Within HSE06 on r2SCAN geometries, a Zn atom (bonded to 4 O at 1.92 to 2.02 Å) (the higher in coupling of 2 such) in amorphous Ga-Zn oxide (Ga:Zn = 1:1) (defect-free, quenched sample 4) (remark: such values missed their lab check; a learned potential made the glass; the sign means little, as η is near 1) is found to have a ⁶⁷Zn quadrupole coupling C_Q (eQV_zz/h) of 15.2 MHz.
Within HSE06 on r2SCAN geometries, a Zn atom (bonded to 4 O at 1.86 to 2.04 Å) in amorphous In-Zn-O with In:Zn = 1:5 (defect-free, quenched sample 5) (remark: such values missed their lab check; a learned potential made the glass) is found to have a ⁶⁷Zn quadrupole coupling C_Q (eQV_zz/h) of -27.4 MHz.
Within HSE06 on r2SCAN geometries, a Zn atom (bonded to 4 O; 3.99 Å from the defect) at an O vacancy holding one H (charge -1; as H on metal; the missing O was bonded to 4 Zn; nearest metals Zn at 1.6 Å, Zn at 1.8 Å, Zn at 2.1 Å, Zn at 2.3 Å and Zn at 3.1 Å) in amorphous Ga-Zn oxide (Ga:Zn = 1:5) (remark: such values missed their lab check; a learned potential made the glass; it may ionize in a larger cell; metals trap two of the electrons, and in HSE06 such forms are almost never as stable as charge +1) is found to have a ⁶⁷Zn quadrupole coupling C_Q (eQV_zz/h) of -22.0 MHz.
Within r2SCAN meta-GGA, a Zn atom (bonded to 4 O; 3.70 Å from the defect) at an O vacancy (charge +2; the missing O was bonded to 4 Zn; nearest metals Zn at 2.4 Å, Zn at 2.8 Å, Zn at 3.0 Å, Zn at 3.1 Å and Ga at 3.6 Å) in amorphous multicomponent oxide with In, Ga and Zn cations in a mole ratio of 1:3:6 (remark: such values missed their lab check; a learned potential made the glass; includes a lasting rearrangement of the glass) is found to have a ⁶⁷Zn quadrupole coupling C_Q (eQV_zz/h) of 24.4 MHz and a quadrupolar asymmetry of 0.84.
A Zn atom (bonded to 4 O; 3.99 Å from the defect) at an O vacancy holding one H (charge -1; as H on metal; the missing O was bonded to 4 In; nearest metals In at 2.0 Å, In at 2.2 Å, In at 2.3 Å, In at 2.6 Å and Zn at 3.5 Å) in amorphous In-Zn-O with In:Zn = 2:1 was studied in HSE06 on r2SCAN geometries (remark: such values missed their lab check; a learned potential made the glass; it may ionize in a larger cell; metals trap two of the electrons, and in HSE06 such forms are almost never as stable as charge +1), where its ⁶⁷Zn quadrupole coupling C_Q (eQV_zz/h) equals 14.9 MHz.
A Zn atom (bonded to 5 O; 2.87 Å from the defect) at an O vacancy holding two H (charge 0; as two H on metals; the missing O was bonded to 3 In; nearest metals In at 2.0 Å, In at 2.3 Å, In at 2.5 Å, Zn at 2.9 Å and In at 3.4 Å) in amorphous In-Zn oxide (In:Zn = 5:1) was studied in LAK on r2SCAN geometries (remark: such values missed their lab check; a learned potential made the glass), where its ⁶⁷Zn quadrupole coupling C_Q (eQV_zz/h) equals 17.2 MHz.
A Zn atom (bonded to 4 O; 3.30 Å from the defect) at interstitial H (charge -1; as H on metal; nearest metals Zn at 1.6 Å, In at 2.6 Å, Zn at 2.7 Å, Ga at 3.1 Å and Zn at 3.1 Å) in amorphous In-Ga-Zn oxide (In:Ga:Zn = 5:1:6) was studied in HSE06 on r2SCAN geometries (remark: such values missed their lab check; a learned potential made the glass; usually not the lowest form at this charge; includes a lasting rearrangement of the glass), where its ⁶⁷Zn quadrupole coupling C_Q (eQV_zz/h) equals 21.0 MHz.
A Zn atom (neighbours O at 1.97, 2.02 and 2.04 Å; H at 1.70 Å; nearest metal Zn at 2.99 Å; 1.7 Å from the defect) at two interstitial H from a split H2 (charge 0; as one H on metal and a hydroxyl; the metals nearest to either H are Zn at 1.7 Å, Zn at 1.8 Å, Zn at 2.2 Å, In at 2.6 Å and In at 2.8 Å) in amorphous multicomponent oxide with In, Ga and Zn cations in a mole ratio of 2:1:3 was studied in r2SCAN meta-GGA (remark: such values missed their lab check; a learned potential made the glass), where its ⁶⁷Zn quadrupole coupling C_Q (eQV_zz/h) equals -8.2 MHz and its quadrupolar asymmetry equals 0.70.
A Zn atom (neighbours O at 1.88, 1.92, 2.12 and 2.16 Å; nearest metal Ga at 3.04 Å; 2.79 Å from the defect) at interstitial H (charge +1; as a hydroxyl; nearest metals In at 2.5 Å, Zn at 2.5 Å, Zn at 2.8 Å, In at 2.9 Å and In at 3.0 Å) in amorphous multicomponent oxide with In, Ga and Zn cations in a mole ratio of 3:2:1 was studied in HSE06 on r2SCAN geometries (remark: such values missed their lab check; a learned potential made the glass), where its ⁶⁷Zn quadrupole coupling C_Q (eQV_zz/h) equals 53.7 MHz and its quadrupolar asymmetry equals 0.68.
A Zn atom (bonded to 4 O and 1 H; to 4 O without the defect; 1.84 Å from the defect) at an O vacancy with one H 3.4 Å away (charge -1; as H on metal; the missing O was bonded to 2 Ga and 2 Zn; the metals nearest to the vacant site are Zn at 1.3 Å, Zn at 1.6 Å, Ga at 2.3 Å, In at 2.8 Å and Ga at 3.2 Å) in a-InGaZnO4 obtained at a quenching rate of 3 K ps⁻¹ was studied in HSE06 on r2SCAN geometries (remark: such values missed their lab check; a learned potential made the glass; it may ionize in a larger cell; metals trap two of the electrons, and in HSE06 such forms are almost never as stable as charge +1), where its ⁶⁷Zn quadrupole coupling C_Q (eQV_zz/h) equals -10.5 MHz.
A Zn atom (bonded to 3 O; 3.52 Å from the defect) at interstitial H (charge -1; as a hydroxyl; nearest metals Zn at 2.3 Å, Zn at 2.4 Å, Zn at 2.4 Å, Zn at 2.7 Å and Ga at 2.9 Å) in amorphous Ga-Zn oxide (Ga:Zn = 1:2) was studied in LAK on r2SCAN geometries (remark: such values missed their lab check; a learned potential made the glass; it may ionize in a larger cell; metals trap two of the electrons, and in HSE06 such forms are almost never as stable as charge +1; includes a lasting rearrangement of the glass), where its ⁶⁷Zn quadrupole coupling C_Q (eQV_zz/h) equals 53.7 MHz.
Within LAK on r2SCAN geometries, a Zn atom (neighbours O at 1.95, 2.00 and 2.00 Å; H at 1.68 Å; nearest metal In at 3.03 Å; 1.68 Å from the defect) at an O vacancy holding two H (charge 0; as two H on metals; the missing O was bonded to 2 In and 2 Zn; nearest metals Zn at 1.8 Å, In at 2.2 Å, In at 2.4 Å, Zn at 2.6 Å and Ga at 3.3 Å) in amorphous In-Ga-Zn oxide (In:Ga:Zn = 1:1:2) (remark: such values missed their lab check; a learned potential made the glass) is found to have a ⁶⁷Zn quadrupole coupling C_Q (eQV_zz/h) of 20.8 MHz and a quadrupolar asymmetry of 0.56.